Crystal  System  Theory  Remark  Elastic constant C11 [GPa]  Elastic constant C22 [GPa]  Elastic constant C33 [GPa]  Elastic constant C23 [GPa]  Elastic constant C13 [GPa]  Elastic constant C12 [GPa]
vacancy-compensated La-doped Pca2₁ ZrO2, La on 6.25% of cation sites and vacancies on 1.56% of O sites  (111) film at +1% biaxial strain, one quasi-random Zr30La2O63 cell, single domain, axis 1 the long one and 3 along the polarization as counted from fluorite  r²SCAN+rVV10  not checked against measurements  310  345  348  115  93  116